According to DD-PBE0 on r²SCAN geometries, an additional yttrium atom in the amorphous SiO2 matrix (charge +2, Fermi level at mid-gap, mean over cells' lowest sites) (remark: not checked against measurements; a learned potential made the glass; charge or spin leaves the guest in some cells) has an E_sol vs. isolated Y atom of -5.41 eV.
At the PBE0-D3(BJ) on r²SCAN+rVV10 geometries level, one Kr atom in BPSG oxide with atomic ratios B/Si = 3/14 and P/Si = 2/14 (simulation cell Si28B6P4O75) (at one cell's lowest site, centred 2.98 Å from the nearest atom of the undisturbed glass, closest contact Kr to O 3.12 Å) (remark: not checked against measurements; the glass is a bond-switching model) shows an E(host + dissolved gas) − E(host) − E(free gas) of -0.19 eV.
At the PBEsol on r²SCAN geometries level, an additional bismuth atom in the amorphous Si3N4 matrix (charge 0, mean over cells' lowest sites) (remark: not checked against measurements; a learned potential made the glass; the guest binds to a flaw of the glass in some cells; charge or spin leaves the guest in some cells; this method may prefer other sites) shows an E_sol vs. bulk Bi of 3.46 eV and an E_sol vs. isolated Bi atom of 0.56 eV.
At the HSE06 on r²SCAN geometries level, a single interstitial Na atom in a-SiBCN:H with 8% H (charge +1, Fermi level at mid-gap, mean over cells' lowest sites) (remark: not checked against measurements; the glass is a bond-switching model; the guest binds to a flaw of the glass in some cells; the glass settled further in some cells) shows an E_sol vs. isolated Na atom of -2.44 eV.
At the r²SCAN+rVV10 on r²SCAN geometries level, Ru_i in a-C:H with 36 at.% H (charge +2, Fermi level at mid-gap, mean over cells' lowest sites) (remark: not checked against measurements; the glass is a bond-switching model) shows an E_sol vs. bulk Ru of 5.44 eV and an E_sol vs. isolated Ru atom of -1.23 eV.
At the rev-vdW-DF2 on r²SCAN+rVV10 geometries level, one N2 molecule in amorphous phase of SiO2 (at one cell's lowest site, centred 3.1 Å from the nearest atom of the undisturbed glass, closest contact N to O 3.07 Å) (remark: not checked against measurements; a learned potential made the glass) shows an E(host + dissolved gas) − E(host) − E(free gas) of -0.23 eV.
At the optB86b-vdW on r²SCAN geometries level, Na incorporated on the Al sublattice in titanium trialuminide (TiAl3) in I4/mmm (the lowest of the inequivalent sites, rich limits set by the pure elements or spontaneous vacancies, ignoring other compounds) (remark: not checked against measurements) shows a solution energy of Na under Ti-rich conditions, relative to bulk Na of 1.96 eV and a solution energy of Na under Al-rich conditions, relative to bulk Na of 2.50 eV.
According to DFT-r2SCAN, an extra Co atom in amorphous Si3N4 (charge +1, Fermi level at mid-gap, mean over cells' lowest sites) (remark: not checked against measurements; a learned potential made the glass; the guest binds to a flaw of the glass in some cells) has an E_sol vs. bulk Co of 1.49 eV and an E_sol vs. isolated Co atom of -3.14 eV.
According to PBE0-D3(BJ) on r²SCAN+rVV10 geometries, one NO molecule in a-SiN:H with 20 at.% H (Si44N62H26 model) (at one cell's lowest site, centred 2.8 Å from the nearest atom of the undisturbed glass, closest contact N to H 2.39 Å) (remark: not checked against measurements; the glass is a bond-switching model; the search can miss sites where the gas takes an electron or reacts) has an E(host + dissolved gas) − E(host) − E(free gas) of -0.39 eV.
According to PBEsol on r²SCAN geometries, Ru on Al's site in V2AlC in P63/mmc (remark: not checked against measurements) has an E_sol(Ru), μ_Ru = E_bulk(Ru), μ_Al = E_bulk(Al) of 0.69 eV.
According to r²SCAN on r²SCAN+rVV10 geometries, one HCl molecule in methylated silica glass (SiCOH) with equal numbers of methyl groups and Si atoms (simulation cell Si22C22O33H66) (at one cell's lowest site, centred 1.41 Å from the nearest atom of the undisturbed glass, closest contact H to O 1.78 Å) (remark: not checked against measurements; the glass is a bond-switching model) has an E(host + dissolved gas) − E(host) − E(free gas) of -0.22 eV.
At the r²SCAN+rVV10 on r²SCAN geometries level, an additional rhodium atom in the amorphous Si3N4 matrix (charge +2, Fermi level at mid-gap, mean over cells' lowest sites) (remark: not checked against measurements; a learned potential made the glass; the guest binds to a flaw of the glass in some cells) shows an E_sol vs. bulk Rh of 3.49 eV and an E_sol vs. isolated Rh atom of -2.29 eV.
According to r²SCAN+rVV10 on rescaled r²SCAN geometries, the V_N–Cl complex in tantalum nitride (TaN) in P-62m (Cl next to 5 Ta and 4 N, including the vacancy's formation, Cl taken from HCl with release of H2, removed N referred to the pure element) (remark: not checked against measurements) has an energy of solution ΔE_sol (ZPE not included) of 7.70 eV and a solution energy including r2SCAN zero-point energy of 7.73 eV.
At the RPBE on rescaled r²SCAN geometries level, O in an interstitial position in niobium (Nb) in Im-3m (most stable site, O next to 6 Nb, O taken from O2 gas) (remark: the same calculation in r2SCAN missed its lab check on heats of solution) shows an energy of solution ΔE_sol (ZPE not included) of -3.40 eV and a solution energy including r2SCAN zero-point energy of -3.37 eV.
At the r²SCAN+rVV10 level, one Ne atom in amorphous SiO2 with one OH group to six Si (modelled as Si36O75H6) (at one cell's lowest site, centred 2.92 Å from the nearest atom of the undisturbed glass, closest contact Ne to O 2.94 Å) (remark: not checked against measurements; the glass is a bond-switching model) shows an E(host + dissolved gas) − E(host) − E(free gas) of -0.17 eV and a vibrational zero-point contribution to the solution energy E_sol of 0.01 eV.
According to PBE0-D3(BJ) on r²SCAN+rVV10 geometries, one triplet O2 molecule in organosilicate glass (SiCOH) in porous form (methyl:Si = 2:3, cell formula Si27C18O45H54) (at one cell's lowest site, centred 2.9 Å from the nearest atom of the undisturbed glass, closest contact O to H 2.65 Å) (remark: not checked against measurements; the glass is a bond-switching model; the search can miss sites where the gas takes an electron or reacts) has an E(host + dissolved gas) − E(host) − E(free gas) of -0.16 eV.